Calculated properties

At the r2SCAN meta-GGA level, Li$_3$PSe$_4$ (Pmn2$_1$, No. 31) (remark: doubtful) shows an effective mass of electrons of 0.70 m_e. At the r2SCAN meta-GGA level, MoZn$_2$O$_4$ (C2/c, No. 15) (+1.2% [010] uniaxial strain) (remark: doubtful) shows an effective mass of electrons of 0.56 m_e. At the GGA-PBEsol level, C$_4$H$_7$I$_2$NS$_2$ (Cc, No. 9) (remark: doubtful) shows an effective mass of electrons of 7.27 m_e. At the mTASK level, Ag2ZnSnSTe3 (Cm) (remark: doubtful) shows an effective mass of electrons of 0.10 m_e. At the TASK level, Hg$_2$AuAg$_3$O$_8$ (P-1, No. 2) shows an effective mass of electrons of 2.63 m_e. According to GGA-PBEsol, Mg$_2$Pb$_4$Se$_5$Te (P-3m1, No. 164) ((11-20) plane strained biaxially by +1.2%) (remark: doubtful: the gap is so narrow that the bands may be inverted) has an effective mass of electrons of 0.22 m_e. Experiment gives Nb2O5 (α) an electron mass of 4 m_e (oxygen-deficient, n-type, Seebeck effect). At the HSE06 hybrid DFT level, R-Nb$_2$O$_5$ ((010) plane strained biaxially by -1%) shows an effective mass of electrons of 0.60 m_e. Experimentally, ZnSe (F-43m) has an electron mass of 0.14 m_e (298 K). At the optB88-vdW level, wurtzite ZnSe (P6$_3$mc, No. 186) shows an effective mass of electrons of 0.09 m_e. At the MS1 level, Al$_5$InP$_2$As$_4$ (P3m1, No. 156) (at 1.5 GPa) shows an effective mass of electrons of 0.35 m_e. At the r2SCAN meta-GGA level, NbTaAl$_2$O$_8$ (Cm, No. 8) ((100) plane strained biaxially by -2%) (remark: doubtful) shows an effective mass of electrons of 1.66 m_e. At the r²SCAN-L level, In$_2$YKCl$_6$ (R3, No. 146) shows an effective mass of electrons of 0.99 m_e. According to rVV10, C$_{28}$H$_{32}$HgO$_9$ (C2, No. 5) has an effective mass of electrons of 3.33 m_e. At the v2-sregTM level, SnTiS$_2$Se$_2$ (P-3m1, No. 164) (remark: doubtful: the gap is so narrow that the bands may be inverted) shows an effective mass of electrons of 0.94 m_e. In experiments on Kr (solid, Fm-3m) at ambient pressure, the electron mass is 0.5 m_e (from Wannier series of methyl iodide impurity, impurity absorption spectra). According to DFT-LDA, Kr (Fm-3m, No. 225) (at 6 GPa) has an effective mass of electrons of 0.34 m_e. According to GGA-PBEsol, SnSi7C8 (R3m) (-1% biaxial strain in the (0001) plane) has an effective mass of electrons of 0.54 m_e. According to mBJ, InGe$_3$O$_6$H$_3$ (R3m, No. 160) has an effective mass of electrons of 1.27 m_e.